{"compound": "rock-salt neodymium phosphide", "method": "mTASK", "net magnetic moment [μB/atom]": 1.5}